Simulation summary

HSE06 predicts that BaPtTe (P6$_{3}$/mmc, no. 194) has a theoretical band gap of 0.00 eV. HSE06 predicts that TiRu$_{5}$Si$_{4}$(110) (P4/mmm, no. 123) (4.2-Å-thick slab) has a WF of 4.58 eV. PBEsol gives Mo substituting for Ru in B2 VRu (Pm-3m) (1 in 16) a near-Fermi-level density of states (DOS, window half-width ≈ 0.4 eV) of 1.379 states/eV per atom. HSE03 gives Rb$_{4}$IrO$_{4}$ (C2/m, no. 12) an effective mass of electrons of 3.27 m0. PBEsol gives a neutral iron vacancy in FeCo$_{3}$ (R$\bar{3}$m, no. 166) (cell size N$_{atoms}$ = 36) (remark: doubtful) a total spin magnetic moment of the cell of 63.88 Bohr magnetons. HSE06 gives Pt$_{2}$Ni$_{4}$Al$_{5}$Ga (Imm2, no. 44) (middle dopant–dopant configuration) a near-Fermi-level density of states (DOS, window half-width ≈ 0.4 eV) of 0.301 states/eV per atom. PBEsol+DMFT gives HfNb$_{3}$Mo$_{2}$N$_{6}$ (P3m1, no. 156) a maximum long-time d-shell magnetic moment in the paramagnetic phase of 0.159 Bohr magnetons and a largest instantaneous d-shell magnetic moment of 1.682 Bohr magnetons. PBEsol predicts that CoPdSn$_{2}$(10$\bar{1}$0) (P$\bar{3}$m1, no. 164) (10.2-Å-thick slab) has a near-Fermi-level density of states (DOS, window half-width ≈ 0.2 eV) of 0.696 states/eV per atom. r²SCAN predicts that Ag$_{2}$In(001) (Cmcm, no. 63) (9.6-Å-thick slab) has an avg. NN distance r$_{NN}$ of 2.927 angstrom, a film thickness t from the outermost nuclear positions of 7.651 angstrom and a minimum atomic pair distance r$_{min}$ of 2.910 angstrom. LDA gives TaNi$_{2}$Te$_{3}$ (P2$_{1}$/m, no. 11) a near-Fermi-level density of states (DOS, window half-width ≈ 0.4 eV) of 0.570 states/eV per atom. MACE-MPA-0 (machine-learned potential) gives a neutral platinum vacancy (next to 4 Ge, 4 Pt and 2 Si) in Pt$_{7}$PdGe$_{3}$Si$_{5}$ (Pm, no. 6) (32-atom simulation cell, with respect to the elemental phases) an E$_{f}$ of 1.23 eV. HSE06 gives the (100) surface of Pt4Pd4Bi (I4/mmm) (16.9 Å film) (remark: doubtful: it includes the strain energy of another functional's geometry) a specific surface energy of 1.57 J m-2.